First-principles data

CoNi3Al4 in Cmmm by HISS → density of states within about 0.4 eV of the Fermi level 0.195 states/eV per atom, spin polarisation near the Fermi level 4.51 %, largest spin moment on one atom 1.542 μB
orthorhombic nickel monogermanide by r2SCAN+rVV10 → density of states within about 0.4 eV of the Fermi level 0.305 states/eV per atom
HfPd3Ga2 in P-3m1, Li substituting for Pd (next to 7 Ga, 1 Hf and 6 Pd), 1 in 18 by PBEsol → density of states within about 0.4 eV of the Fermi level 0.448 states/eV per atom
Sc2ZrNiCu2Ga3 in Amm2 by LDA → density of states within about 0.4 eV of the Fermi level 0.555 states/eV per atom
vanadyl molybdate (VMoO5) in P4/n, tetragonal, iron substitutional on molybdenum, sublattice concentration 1/4 by PBEsol → density of states within about 0.4 eV of the Fermi level 0.121 states/eV per atom, spin polarisation near the Fermi level -55.16 %, net spin moment of the cell 4 μB, largest spin moment on one atom 3.301 μB
CuAl2-type iron digermanide, osmium substitutional on iron, sublattice concentration 1/8 by PBEsol → density of states within about 0.4 eV of the Fermi level 0.549 states/eV per atom, spin polarisation near the Fermi level -28.75 %, net spin moment of the cell 8.171 μB, largest spin moment on one atom 1.355 μB
ScBa3O in Pm-3m, cubic by LDA → density of states within about 0.4 eV of the Fermi level 1.494 states/eV per atom
Sn3HgSbAs in P21/m, monoclinic by BLYP → density of states within about 0.4 eV of the Fermi level 0.477 states/eV per atom
Al3GaN2As2 in Pm, monoclinic, neutral vacancy on the gallium sublattice, 32 atoms per supercell by HSE06 → density of states within about 0.4 eV of the Fermi level 0.151 states/eV per atom
GaPd3Ca2 in R-3m, rhombohedral, neutral vacancy on the palladium sublattice, 24 atoms per supercell by HSE06 → density of states within about 0.4 eV of the Fermi level 0.342 states/eV per atom
In15YP16 in Im-3m, cubic by HSE06 → density of states within about 0.4 eV of the Fermi level 0.398 states/eV per atom
SnPt2La5 in Fmmm, orthorhombic, strontium substitutional on lanthanum (3-fold site), sublattice concentration 1/20 by r2SCAN+rVV10 → density of states within about 0.4 eV of the Fermi level 0.911 states/eV per atom
TiCuAl5 in Cm by r2SCAN → density of states within about 0.4 eV of the Fermi level 0.543 states/eV per atom
Sc8Si3Te4Se in R-3m by HSE06 → density of states within about 0.4 eV of the Fermi level 0.271 states/eV per atom
Cr2InS4 in I41/amd, Mo substituting for Cr, 1 in 8 by r2SCAN → density of states within about 0.4 eV of the Fermi level 0.366 states/eV per atom, spin polarisation near the Fermi level 60.76 %, net spin moment of the cell 26.37 μB, largest spin moment on one atom 3.251 μB
Ni5Rh3 in I-4m2, tetragonal by PBEsol → density of states within about 0.4 eV of the Fermi level 1.649 states/eV per atom, spin polarisation near the Fermi level -20.15 %, largest spin moment on one atom 0.639 μB
CrTa2Ba3O9 in P-3m1, trigonal by HSE06 → density of states within about 0.4 eV of the Fermi level 0.107 states/eV per atom, spin polarisation near the Fermi level -90.05 %, largest spin moment on one atom 2.446 μB
Bi5GaBa2 in I4mm, tetragonal, tin substitutional on bismuth (12-fold site), sublattice concentration 1/20 by HSE06 (remark: doubtful) → density of states within about 0.4 eV of the Fermi level 0.397 states/eV per atom
Fe4Ti3Zr in P4/mmm, tetragonal, neutral vacancy on the iron sublattice, 32 atoms per supercell by r2SCAN → density of states within about 0.4 eV of the Fermi level 0.341 states/eV per atom
GaNi2S3 in Cc, monoclinic by WC → density of states within about 0.4 eV of the Fermi level 0.789 states/eV per atom
W4BaO12 in Im-3m, cubic, neutral vacancy on the oxygen sublattice, 34 atoms per supercell by r2SCAN → density of states within about 0.4 eV of the Fermi level 0.245 states/eV per atom
Ni7Pd in Fm-3m, cubic, neutral vacancy on the nickel sublattice (next to 12 Ni), 32 atoms per supercell by PBEsol → density of states within about 0.4 eV of the Fermi level 1.510 states/eV per atom, spin polarisation near the Fermi level -63.20 %, net spin moment of the cell 18.27 μB, largest spin moment on one atom 0.761 μB
MnCuYTe3 in Cmcm, orthorhombic, iron substitutional on manganese, sublattice concentration 1/6 by MVS → density of states within about 0.4 eV of the Fermi level 0.105 states/eV per atom, spin polarisation near the Fermi level -40.77 %, net spin moment of the cell 29 μB, largest spin moment on one atom 4.364 μB
WTaS2Te2 in P-6m2, hexagonal by HSE06+D3(BJ) (remark: doubtful: a reported test of magnetic order or of stability may not show what is said of it) → density of states within about 0.4 eV of the Fermi level 0.544 states/eV per atom